Calculated properties

Q: What does r2SCAN with half a core hole give for an O atom (neighbours Zn at 1.89 Å (which has 4 O), Zn at 1.93 Å (4 O), Zn at 1.95 Å (4 O), Zn at 1.96 Å (4 O)) in indium zinc oxide (amorphous, 1 In per 3 Zn) (quenched, defect-free, sample ID 4, 1 eV broadening applied, energy calibrant: measured ZnO peak) (remark: not checked against measurements; a learned potential made the glass)?
A: The cross section at the 1st of 4 maxima in the O K-edge NEXAFS spectrum is 0.93 Mb, the maximum cross-section σ_max of O K-edge absorption peak 2 of 4 is 1.12 Mb, the O K-edge XANES peak cross-section (peak 3 of 4) is 0.56 Mb and the O K-edge NEXAFS peak height (absolute cross section, 4th of 4 peaks) is 0.53 Mb.

Task: estimate the LAK with a full core hole on r2SCAN geometries result for an O atom (neighbours Ga at 1.88 Å (which has 4 O), Ga at 1.89 Å (4 O), Ga at 1.95 Å (5 O); 1.97 Å from the defect) at an O vacancy (charge +2; the missing O was bonded to 2 Ga; nearest metals Ga at 2.4 Å, Ga at 2.7 Å, Ga at 3.0 Å, Ga at 3.3 Å and Ga at 3.5 Å) in amorphous Ga₂O₃ (a-Ga₂O₃) (spectrum broadened by 1 eV, photon energies calibrated using the experimental ZnO peak) (remark: not checked against measurements; a learned potential made the glass).
Answer: cross section at the 1st of 3 maxima in the O K-edge NEXAFS spectrum 1.60 Mb, maximum cross-section σ_max of O K-edge absorption peak 2 of 3 0.67 Mb and O K-edge XANES peak cross-section (peak 3 of 3) 0.66 Mb

Q: What does LAK with a full core hole on r2SCAN geometries give for an O atom (neighbours Ga at 1.83 Å (which has 5 O), In at 2.11 Å (5 O), In at 2.20 Å (6 O)) in a-InGaZnO₄ obtained at a quenching rate of 3 K ps⁻¹ (quenched, defect-free, sample ID 1, 1 eV broadening applied, energy calibrant: measured ZnO peak) (remark: not checked against measurements; a learned potential made the glass)?
A: The cross section at the 1st of 2 maxima in the O K-edge NEXAFS spectrum is 0.89 Mb and the maximum cross-section σ_max of O K-edge absorption peak 2 of 2 is 1.06 Mb.

Task: estimate the r2SCAN with a full core hole result for an O atom (neighbours Ga at 1.81 Å (which has 4 O), In at 2.01 Å (5 O), Zn at 2.07 Å (4 O)) in amorphous indium gallium zinc oxide with an atomic ratio of In:Ga:Zn = 2:2:1 (quenched, defect-free, sample ID 4, 1 eV broadening applied, energy calibrant: measured ZnO peak) (remark: not checked against measurements; a learned potential made the glass).
Answer: cross section at the 1st of 2 maxima in the O K-edge NEXAFS spectrum 0.89 Mb and maximum cross-section σ_max of O K-edge absorption peak 2 of 2 0.74 Mb

Task: estimate the r2SCAN with a full core hole result for an O atom (neighbours Ga at 1.85 Å (which has 4 O), In at 2.08 Å (5 O), In at 2.19 Å (4 O); 3.57 Å from the defect) at an O vacancy (charge 0; the missing O was bonded to 1 In, 1 Ga and 2 Zn; nearest metals Zn at 1.6 Å, In at 1.9 Å, Zn at 2.3 Å, Ga at 2.5 Å and Zn at 3.2 Å) in amorphous indium gallium zinc oxide with an atomic ratio of In:Ga:Zn = 1:1:2 (spectrum broadened by 1 eV, photon energies calibrated using the experimental ZnO peak) (remark: not checked against measurements; a learned potential made the glass; it may ionize in a larger cell; includes a lasting rearrangement of the glass).
Answer: cross section at the 1st of 3 maxima in the O K-edge NEXAFS spectrum 1.12 Mb, maximum cross-section σ_max of O K-edge absorption peak 2 of 3 0.86 Mb and O K-edge XANES peak cross-section (peak 3 of 3) 0.36 Mb

Q: What does r2SCAN with half a core hole give for an O atom (neighbours Zn at 1.97 Å (which has 4 O), In at 2.13 Å (6 O), Zn at 2.13 Å (4 O), In at 2.15 Å (5 O); 2.89 Å from the defect) at an O vacancy (charge +2; the missing O was bonded to 2 Ga and 1 Zn; nearest metals Zn at 2.1 Å, Ga at 2.3 Å, Ga at 2.8 Å, Zn at 3.1 Å and In at 3.1 Å) in amorphous indium gallium zinc oxide with an atomic ratio of In:Ga:Zn = 2:1:2 (spectrum broadened by 1 eV, photon energies calibrated using the experimental ZnO peak) (remark: not checked against measurements; a learned potential made the glass)?
A: The cross section at the 1st of 2 maxima in the O K-edge NEXAFS spectrum is 1.01 Mb and the maximum cross-section σ_max of O K-edge absorption peak 2 of 2 is 0.97 Mb.

Q: What does LAK with a full core hole on r2SCAN geometries give for an O atom (neighbours In at 2.05 Å (which has 5 O), In at 2.09 Å (6 O), In at 2.25 Å (6 O), In at 2.47 Å (6 O)) in indium gallium oxide (amorphous, 3 In per 1 Ga) (no defects, quench no. 1, restructured to lower energy, spectral broadening 1 eV, energy calibration based on the experimental peak position of ZnO) (remark: not checked against measurements; a learned potential made the glass)?
A: The cross section at the 1st of 3 maxima in the O K-edge NEXAFS spectrum is 0.83 Mb, the maximum cross-section σ_max of O K-edge absorption peak 2 of 3 is 0.77 Mb and the O K-edge XANES peak cross-section (peak 3 of 3) is 0.66 Mb.

Task: estimate the r2SCAN with half a core hole result for an O atom (neighbours Ga at 1.83 Å (which has 4 O), Zn at 1.96 Å (4 O), In at 2.24 Å (6 O)) in amorphous indium gallium zinc oxide with an atomic ratio of In:Ga:Zn = 1:3:6 (no defects, quench no. 4, restructured to lower energy, spectral broadening 1 eV, energy calibration based on the experimental peak position of ZnO) (remark: not checked against measurements; a learned potential made the glass).
Answer: cross section at the 1st of 4 maxima in the O K-edge NEXAFS spectrum 1.11 Mb, maximum cross-section σ_max of O K-edge absorption peak 2 of 4 1.10 Mb, O K-edge XANES peak cross-section (peak 3 of 4) 0.69 Mb and O K-edge NEXAFS peak height (absolute cross section, 4th of 4 peaks) 0.58 Mb

Q: What does r2SCAN with half a core hole give for an O atom (neighbours In at 2.02 Å (which has 5 O), In at 2.19 Å (6 O), In at 2.20 Å (7 O); 2.93 Å from the defect) at an O vacancy (charge +2; the missing O was bonded to 1 In and 3 Zn; nearest metals Zn at 1.8 Å, Zn at 2.4 Å, Zn at 2.5 Å, Zn at 2.9 Å and In at 3.2 Å) in amorphous In-Ga-Zn oxide (In:Ga:Zn = 5:1:6) (1 eV broadening, energy scale calibrated to ZnO's measured peak) (remark: not checked against measurements; a learned potential made the glass)?
A: The cross section at the 1st of 3 maxima in the O K-edge NEXAFS spectrum is 0.93 Mb, the maximum cross-section σ_max of O K-edge absorption peak 2 of 3 is 0.81 Mb and the O K-edge XANES peak cross-section (peak 3 of 3) is 0.50 Mb.

Q: What does LAK with a full core hole on r2SCAN geometries give for an O atom (neighbours Zn at 1.92 Å (which has 4 O), In at 2.15 Å (6 O), In at 2.18 Å (6 O), In at 2.26 Å (6 O)) in indium zinc oxide (amorphous, 1 In per 1 Zn) (quenched, defect-free, sample ID 4, 1 eV broadening applied, energy calibrant: measured ZnO peak) (remark: not checked against measurements; a learned potential made the glass)?
A: The cross section at the 1st of 4 maxima in the O K-edge NEXAFS spectrum is 0.98 Mb, the maximum cross-section σ_max of O K-edge absorption peak 2 of 4 is 0.63 Mb, the O K-edge XANES peak cross-section (peak 3 of 4) is 0.59 Mb and the O K-edge NEXAFS peak height (absolute cross section, 4th of 4 peaks) is 0.39 Mb.

Task: estimate the r2SCAN with a full core hole result for an O atom (neighbours Zn at 2.02 Å (which has 5 O), In at 2.15 Å (6 O), In at 2.17 Å (6 O), In at 2.20 Å (5 O)) in amorphous indium gallium zinc oxide with an atomic ratio of In:Ga:Zn = 4:1:1 (no defects, quench no. 4, restructured to lower energy, spectral broadening 1 eV, energy calibration based on the experimental peak position of ZnO) (remark: not checked against measurements; a learned potential made the glass).
Answer: cross section at the 1st of 2 maxima in the O K-edge NEXAFS spectrum 1.01 Mb and maximum cross-section σ_max of O K-edge absorption peak 2 of 2 0.90 Mb

Q: What does r2SCAN with half a core hole give for an O atom (neighbours Ga at 1.85 Å (which has 4 O), In at 2.06 Å (4 O), In at 2.14 Å (5 O); 2.52 Å from the defect) at an O vacancy (charge 0; the missing O was bonded to 4 In; nearest metals In at 1.8 Å, In at 2.2 Å, In at 2.3 Å, In at 2.5 Å and In at 3.7 Å) in amorphous indium gallium zinc oxide with an atomic ratio of In:Ga:Zn = 5:1:3 (spectrum broadened by 1 eV, photon energies calibrated using the experimental ZnO peak) (remark: not checked against measurements; a learned potential made the glass)?
A: The cross section at the 1st of 4 maxima in the O K-edge NEXAFS spectrum is 0.88 Mb, the maximum cross-section σ_max of O K-edge absorption peak 2 of 4 is 0.76 Mb, the O K-edge XANES peak cross-section (peak 3 of 4) is 0.79 Mb and the O K-edge NEXAFS peak height (absolute cross section, 4th of 4 peaks) is 0.66 Mb.

Task: estimate the LAK with a full core hole on r2SCAN geometries result for an O atom (neighbours In at 2.08 Å (which has 5 O), In at 2.12 Å (6 O), In at 2.14 Å (6 O)) in amorphous In₂O₃ (a-In₂O₃) (quenched, defect-free, sample ID 2, 1 eV broadening applied, energy calibrant: measured ZnO peak) (remark: not checked against measurements; a learned potential made the glass).
Answer: cross section at the 1st of 2 maxima in the O K-edge NEXAFS spectrum 0.87 Mb and maximum cross-section σ_max of O K-edge absorption peak 2 of 2 0.77 Mb

Q: What does r2SCAN with half a core hole give for an O atom (of a hydroxyl; neighbours In at 2.12 Å (which has 5 O), In at 2.31 Å (6 O); H at 0.979 Å; 0.98 Å from the defect) at interstitial H (charge +1; as a hydroxyl; nearest metals In at 2.5 Å, Ga at 2.6 Å, In at 2.7 Å, In at 2.7 Å and In at 2.8 Å) in amorphous indium gallium zinc oxide with an atomic ratio of In:Ga:Zn = 3:1:1 (spectrum broadened by 1 eV, photon energies calibrated using the experimental ZnO peak) (remark: not checked against measurements; a learned potential made the glass)?
A: The cross section at the 1st of 2 maxima in the O K-edge NEXAFS spectrum is 0.73 Mb and the maximum cross-section σ_max of O K-edge absorption peak 2 of 2 is 1.36 Mb.

Task: estimate the r2SCAN with a full core hole result for an O atom (of a hydroxyl; neighbours In at 2.13 Å (which has 6 O), In at 2.13 Å (5 O); H at 0.982 Å; 0.98 Å from the defect) at interstitial H (charge +1; as a hydroxyl; nearest metals Ga at 2.4 Å, In at 2.7 Å, In at 2.8 Å, Ga at 3.1 Å and Ga at 3.3 Å) in indium gallium oxide (amorphous, 1 In per 1 Ga) (spectrum broadened by 1 eV, photon energies calibrated using the experimental ZnO peak) (remark: not checked against measurements; a learned potential made the glass).
Answer: cross section at the 1st of 2 maxima in the O K-edge NEXAFS spectrum 0.99 Mb and maximum cross-section σ_max of O K-edge absorption peak 2 of 2 1.18 Mb

Q: What does LAK with a full core hole on r2SCAN geometries give for an O atom (neighbours Zn at 1.84 Å (which has 4 O), Zn at 1.97 Å (4 O), In at 2.05 Å (5 O)) in amorphous indium gallium zinc oxide with an atomic ratio of In:Ga:Zn = 1:1:4 (quenched, defect-free, sample ID 3, 1 eV broadening applied, energy calibrant: measured ZnO peak) (remark: not checked against measurements; a learned potential made the glass)?
A: The cross section at the 1st of 4 maxima in the O K-edge NEXAFS spectrum is 0.72 Mb, the maximum cross-section σ_max of O K-edge absorption peak 2 of 4 is 0.80 Mb, the O K-edge XANES peak cross-section (peak 3 of 4) is 0.63 Mb and the O K-edge NEXAFS peak height (absolute cross section, 4th of 4 peaks) is 0.40 Mb.